DFT results

1. ordered YSc0.5Ga0.5N2(010) slab in C2/m, monoclinic, t_film = 8.1 Å: HSE calculated band gap 1.9 eV
2. Ag3Al7(110) slab in C2/m, monoclinic, t_film = 8.7 Å: HSE calculated band gap 0.0 eV
3. Ag2Gd(110) slab in I4/mmm, tetragonal, t_film = 13.0 Å: HSE calculated band gap 0.0 eV
4. AlTi2W(110) slab in P4/mmm, tetragonal, t_film = 6.8 Å: HSE calculated band gap 0.0 eV
5. AgBS2(100) slab in P2_1, monoclinic, t_film = 13.0 Å: HSE calculated band gap 2.4 eV
6. BaNiSi in P4/nmm, (101) surface, 11.1 Å film: optB88-vdW calculated band gap 0.0 eV
7. fcc HRu(110) slab, t_film = 7.0 Å: HISS calculated band gap 0.0 eV
8. ZrTi2Sn2Se10 in C2/m, sheet, 1 layer: HSE06+D3(BJ) calculated band gap 0.9 eV
9. AlAu3Ga2, thin (001)-oriented layer, thickness ≈ 10 Å, indexed as {001} in the underlying tetragonal cell, Cu substituted for the outermost Au: HSE calculated band gap 0.0 eV
10. Au4Ca5In(101) slab in P4/mmm, tetragonal, t_film = 10.5 Å: HSE calculated band gap 0.0 eV
11. BeCd4MgS3Te3 in Cm, monoclinic: GGA-PBEsol calculated band gap 0.9 eV
12. Ba2CaFeO6(110) slab in Fm-3m, cubic, t_film = 5.8 Å: HSE12s calculated band gap 1.5 eV
13. Al3As5BIn(11-20) slab in R3m, rhombohedral, t_film = 5.9 Å: HISS calculated band gap 0.8 eV
14. GaInS2Se in Cmc2_1, orthorhombic, 2D slab, 1 ML: r2SCAN+D3(BJ)-ATM calculated band gap 2.5 eV
15. SnHgMg2S3Te in Imm2: LDA calculated band gap 0.0 eV
16. Sc2HfRu3 in P4/mmm, (101) surface, 12.1 Å film: HSE calculated band gap 0.0 eV